Simulation summary

## monoclinic (P21/c) ZrO2 with Zn on 3.12% of the cation sites and compensating vacancies on 1.56% of the O sites, clamped to the polar phase's (111) plane at +2% biaxial strain, in its own lowest orientation, one quasi-random Zr31ZnO63 cell
DFT-LDA results
remark: not checked against measurements
shortest cell edge in the pseudocubic setting: 4.930 Å
intermediate edge length of the pseudocubic cell: 5.069 Å
longest pseudocubic axis: 5.295 Å

## orthorhombic Pca2₁ ZrO<sub>2</sub>, (011) layer strained biaxially by -3%, no domain walls, long axis as 1 and polarization direction as 3, fluorite taken as the nonpolar reference
DFT-LDA results
remark: not checked against measurements
elastic stiffness C<sub>44</sub>: 81 GPa
elastic stiffness C<sub>55</sub>: 101 GPa
elastic stiffness C<sub>66</sub>: 144 GPa